Q: What does PBEsol give for a neutral Sb-on-Rh antisite (Sb_{Rh}) in VRhSb (F-43m) (24-atom cell, from the pure elements)?
A: The E_form is 4.93 eV.

Q: What does r2SCAN-L give for a neutral Sb vacancy defect (Vac_{Sb}) (next to 1 Hf, 2 Mo and 3 Sb) in HfMoSb4 (Cm) (48-atom cell, from the pure elements) (remark: doubtful: it includes the strain energy of another functional's geometry)?
A: The E_form is 1.79 eV.

Task: estimate the PET-OMat-S+D3(BJ) (machine-learned potential) result for a neutral Li vacancy defect (Vac_{Li}) in Li2TeCl6 (P-31m) (27-atom cell, from the pure elements).
Answer: E_form 4.00 eV

Task: estimate the r²SCAN result for a neutral Re self-interstitial (Re_{i}) in Hf9Re4O3 (P63/mmc) (32-atom cell, from the pure elements).
Answer: E_form 0.97 eV

Q: What does PET-OMat-S (machine-learned potential) give for a neutral Al vacancy defect (Vac_{Al}) (site 1 of 2) in In3Al2P5 (Cm) (30-atom cell, from the pure elements)?
A: The E_form is 3.60 eV.

Q: What does r²SCAN give for a neutral Pd self-interstitial (Pd_{i}) in Pd3Sb2 (Ibam) (30-atom cell, Pd-rich)?
A: The E_form is 0.42 eV.

Task: estimate the r²SCAN result for a neutral Bi-on-In antisite in In2BiTe (R-3m) (28-atom cell, from the pure elements).
Answer: E_form 0.31 eV

Task: estimate the PET-OMat-S+D3(BJ) (machine-learned potential) result for a neutral H vacancy in VTe2H (R3m) (28-atom cell, from the pure elements).
Answer: E_form 0.01 eV

Task: estimate the r2SCAN+D3(BJ)-ATM result for a neutral O vacancy defect (Vac_{O}) (site 2 of 8) in Cd3Ga2HfO8 (Cm) (28-atom cell, from the pure elements).
Answer: E_form 5.38 eV

Task: estimate the r2SCAN+SOC result for a neutral N vacancy defect (Vac_{N}) (site 1 of 2) in CaLaN4 (C2) (24-atom cell, from the pure elements) (remark: doubtful: it includes the strain energy of another functional's geometry).
Answer: E_form 0.09 eV

Q: What does vdW-DF-cx give for a neutral Zr-on-I antisite (Zr_{I}) (site 2 of 2) in ZrRuI6 (P31m) (24-atom cell, from the pure elements) (remark: doubtful: the cell isn't fully relaxed)?
A: The E_form is 3.15 eV.

Q: What does PET-OMat-S (machine-learned potential) give for a neutral Sc vacancy in Sr2Sc2Bi2S (I4/mmm) (35-atom cell, from the pure elements)?
A: The E_form is -0.03 eV.

Task: estimate the HSE06 result for a neutral O vacancy defect (Vac_{O}) (site 2 of 3) in GeO2 (Ima2) (36-atom cell, Ge-rich) (remark: doubtful: it includes the strain energy of another functional's geometry).
Answer: E_form 0.91 eV

Task: estimate the r²SCAN result for a neutral La self-interstitial (La_{i}) in La3SnO2 (I4/mmm) (30-atom cell, from the pure elements).
Answer: E_form 3.40 eV

Task: estimate the PBEsol result for a neutral Zn vacancy defect (Vac_{Zn}) (site 4 of 4) in Hf3CuZn8 (Cm) (36-atom cell, from the pure elements) (remark: doubtful: it relaxed to a cell whose proportions differ from the given one's by over 8%).
Answer: E_form 0.98 eV

Q: What does PBEsol give for a neutral Ne interstitial in YZn2Al2 (I4/mmm) (25-atom cell, from the pure elements)?
A: The E_form is 4.11 eV.